Computed values

| Crystal | Space group | System | Theory | Remark | Result |
|---|---|---|---|---|---|
| tetragonal Al2 Ga2 In1 N5 | #107 | - | DFT-PBEsol | without LO-TO splitting | highest Γ-point phonon frequency 745 1/cm |
| wolframite-type ScTaO4 | - | Al substitutional on Sc (AlSc), site fraction 1/4 | MACE-MPA-0+D3(BJ) (machine-learned potential) | - | energy of substitution 1.95 eV |
| In2GaP2As | P-3m1 | (10-10) surface, 9.9 Å film | DFT-r2SCAN | - | γ_surf 0.22 J/m^2 |
| Y2NiAl4Si2 | C2/m | - | DFT-PBEsol | - | density of states within about 0.4 eV of the Fermi energy 0.322 states/eV per atom |
| monoclinic As1 Ga7 P3 Sb3 | #8 | neutral Ga vacancy (VGa) (site 7 of 7), 42-atom cell, chemical potentials of the pure elements | N12 | doubtful: it includes the strain energy of another functional's geometry | formation enthalpy 2.28 eV |
| TiSnS2Se2 | Imm2 | (110) surface, 5.1 Å film | optB88-vdW | - | calculated band gap E_g 0.00 eV |
| monoclinic Mg3 O7 Zn4 | #5 | F substitutional on O (FO) (site 3 of 4), site fraction 1/14 | DFT-HSE06 | doubtful: it includes the strain energy of another functional's geometry | energy of substitution 0.64 eV |
| HfRhNi2 | P4/mmm | neutral C interstitial, 32-atom cell | DFT-PBEsol | - | density of states within about 0.4 eV of the Fermi energy 0.582 states/eV per atom; net spin magnetization integrated over the cell 0.000 μ_B; highest spin magnetic moment among all atomic sites 0.000 μ_B |
| trigonal In1 N6 Sc3 Y2 | #156 | P substitutional on N (PN) (site 2 of 6), site fraction 1/18 | DFT-r2SCAN | - | lattice parameter a 3.350 Å; c-axis length 16.21 Å; average distance from the impurity site to the 6 nearest atoms 2.499 Å; volume change per atom 3.265 % |
| trigonal N6 Ta3 Ti1 W2 | #156 | - | r2SCAN+SOC | - | density of states within about 0.4 eV of the Fermi energy 0.310 states/eV per atom; highest spin magnetic moment among all atomic sites 0.353 μ_B; largest single-atom μ_orb (magnitude) 0.013 μ_B |
| tetragonal P1 Pd8 Zn2 | #123 | neutral Zn vacancy (VZn), 44-atom cell, chemical potentials of the pure elements | r2SCAN+D3(BJ)-ATM | - | formation enthalpy 2.78 eV |
| F4 Zr1 | - | neutral Zr vacancy (VZr) in a sheet, supercell of 40 atoms | optB88-vdW | - | EA 9.44 eV |